DFT results

When AlH(CH3)2* → AlH(CH3)* + CH3* on Al/RuAl(100) (Al-terminated substrate, 14.9 added Al/nm²) (in-plane cell area 1.07 nm²) is calculated with harmonic transition-state theory on r²SCAN+rVV10//rev-vdW-DF2 (remark: the same calculation in rev-vdW-DF2 missed its lab check on clean surfaces' barriers; the barrier may be too high, as the path starts above the reactants' lowest state; the layer is metastable; further bonds break past the saddle), the log10(k_f/s⁻¹) at 200 °C is 7.9, the log10(k_f/s⁻¹) at 300 °C is 8.6, the log10(k_f/s⁻¹) at 400 °C is 9.1, the log10(k_rev/s⁻¹) at 300 °C, per site at unit coverages is 6.2 and the log10 of the reaction probability per incident gas molecule at 300 °C is 0.0. When the oxygen self-interstitial next to a titanium-on-zirconium substitution (O_i–Ti_Zr) in monoclinic ZrO2 in P2_1/c (charge +1, spin 1/2, about C1 symmetry, nucleus: O with 1 O at 1.35 Å and 3 Zr at 2.20 to 2.78 Å, part of the defect and with the most spin) is calculated with DD-PBE0 on HSE06 geometries, the ¹⁷O isotropic hyperfine coupling constant is -41.0 MHz, the axial component of the ¹⁷O hyperfine tensor, (A∥ − A_iso)/2 is -98.9 MHz and the atomic spin population (Voronoi partitioning) is 0.535 electrons. We ran hybrid DFT (HSE06) on a tin-on-yttrium substitution (Sn_Y) in cubic Y2O3 in Ia-3 (yttrium site having 6 oxygen neighbours, mean distance 2.28 Å, excess of spin-up over spin-down worth 1 μB at charge 0 and 0 μB at charge -1) (remark: one charge is never the lowest (negative U); the host also self-traps holes; such barriers missed their lab check, and real ones can be far lower) and found that its E_b,p (classical, CC diagram, q = -1 before capture) is 1.09 eV and its nonradiative hole capture barrier in the Marcus approximation, charge state -1 before capture is 0.83 eV. When Cd on Ga's site next to interstitial F in wurtzite GaN in P63mc (charge -1, spin 1/2, about C1 symmetry, nucleus: Ga with 4 N at 1.88 to 1.95 Å, 1.88 Å from the atom with the most spin) is calculated with hybrid DFT (HSE06) (remark: the isotropic part lacks core polarization), the gallium-69 hyperfine parameter along the principal axis of weakest coupling is -107 MHz, the intermediate-magnitude principal value of the ⁶⁹Ga hyperfine tensor is -124 MHz and the ⁶⁹Ga A-tensor eigenvalue of largest magnitude is -126 MHz. When adsorbed WOF4 on tetragonal WSi2(112) (Si termination, Si precoverage 14.5 nm⁻²) (in-plane cell area 1.24 nm²) is calculated with optB88-vdW//rev-vdW-DF2 (remark: the same calculation in rev-vdW-DF2 missed its lab check on clean surfaces; an adsorbed state may be short-lived; the search may have missed a lower arrangement of the layer), the adsorbate binding energy (negative = attractive) is -0.83 eV and the ΔΔE_ads vs. clean surface (positive = weaker binding) is -0.14 eV. We ran LAK on r²SCAN geometries on an H atom (neighbours Ga at 1.57 Å (which has 3 O), Zn at 1.75 Å (4 O); nearest O at 2.31 and 2.47 Å) at an O vacancy with one H 4.2 Å away (charge -1; as H on metal; the missing O was bonded to 1 Ga and 3 Zn; the metals nearest to the vacant site are Zn at 1.4 Å, Zn at 1.4 Å, Zn at 1.6 Å, Zn at 3.4 Å and Zn at 3.4 Å) in amorphous In-Ga-Zn-O (In:Ga:Zn = 1:3:6) (remark: such values missed their lab check, which had only other elements; a learned potential made the glass; metals trap two of the electrons, and in HSE06 such forms are almost never as stable as charge +1) and found that its nuclear quadrupole coupling constant C_Q of ²H is 0.099 MHz and its EFG asymmetry parameter η is 0.15. We ran DD-r²SCAN on a vacancy of Al in rhombohedral LaAlO3 in R-3c (net spin 3 μB at charge +2 and 2 μB at charge +1) (remark: the same atoms are lower as another defect; the spin is unsure) and found that its (2+/+) charge transition level above the VBM is 1.08 eV and its (2+/+) charge transition level below the CBM is 5.16 eV. When O vacancy with added Cl near the amorphous HfO2/amorphous SiO2 interface (z = 2.7 Å into amorphous HfO2, with z = 0 at interface 1) is calculated with hybrid DFT (HSE06) (remark: one site in one model; not checked against measurements), the binding energy E_b referenced to an isolated Cl atom, positive for a bound state, with the defect charge unchanged at +1 is 3.20 eV, the binding energy E_b referenced to an isolated Cl atom, positive for a bound state, with the defect charge unchanged at 0 is 3.09 eV and the energy required to remove the Cl atom to a free atom, with the Fermi level at the CBM of amorphous HfO2 is 4.81 eV. We ran harmonic transition-state theory on r²SCAN+rVV10//rev-vdW-DF2 on the reaction HCOOH* → COOH* + H* on Ru(0001) precovered with 1.3 chd per nm² (1.59 nm² cell, chd: 1,3-cyclohexadiene) (remark: the same calculation in rev-vdW-DF2 missed its lab check on clean surfaces' barriers; the search may have missed a lower arrangement of the layer) and found that its log10(k_f/s⁻¹) at 200 °C is 13.0, its log10(k_f/s⁻¹) at 300 °C is 13.1, its log10(k_f/s⁻¹) at 400 °C is 13.0 and its log10(k_rev/s⁻¹) at 300 °C, per site at unit coverages is 4.8. When an O atom (neighbours Zn at 1.88 Å (which has 4 O), Zn at 1.88 Å (4 O), In at 2.03 Å (5 O); 2.48 Å from the defect) at interstitial H (charge -1; as H on metal; nearest metals In at 1.8 Å, In at 2.0 Å, Zn at 2.4 Å, Zn at 2.7 Å and In at 3.2 Å) in amorphous In-Ga-Zn-O (In:Ga:Zn = 2:1:2) is calculated with DFT (r2SCAN) (remark: not checked against measurements; a learned potential made the glass; usually not the lowest form at this charge; without the cell's charged background, about 0.2 eV higher per unit of positive charge; with the core hole its sign may differ), the initial-state O 1s core-level binding energy shift relative to the O average in the defect-free film is -0.82 eV and the initial-state contribution to the O 1s binding energy shift, referenced to the same atom with no defect present is -0.82 eV. We ran PBEsol ΔSCF on r²SCAN geometries on Hf on Ge's site next to a vacancy of O in α-quartz GeO2 in P3121 (charge +2, atom: Hf with 6 O at 1.89 to 2.65 Å, part of the defect) (remark: such values missed their lab check, which had only other elements; the frozen core may make Hf's shifts 10 to 20% too large) and found that its Hf 4f core-level binding energy shift relative to substitutional Hf on the Ge site in charge state 0 is 1.36 eV. When one triplet O2 molecule in amorphous phase of ZrSiO4 (at one cell's bottleneck, in a ring of 3 Zr, 2 Si and 5 O atoms, centred 1.95 Å from the nearest atom of the undisturbed glass, closest contact O to O 2.35 Å, at the transition state) is calculated with r²SCAN+rVV10 (remark: a learned potential made the glass; bonds of the glass change; the search can miss sites where the gas takes an electron or reacts), the highest harmonic normal-mode frequency of the gas species with the glass network fixed is 1530 1/cm, the 2nd highest harmonic frequency from the guest-only partial Hessian is 320 1/cm, the rigid-host harmonic frequency ω of guest mode 3 (in descending order of frequency) is 300 1/cm, the 4th highest guest harmonic frequency in the frozen-host approximation is 220 1/cm and the 5th highest guest harmonic frequency in the frozen-host approximation is 210 1/cm.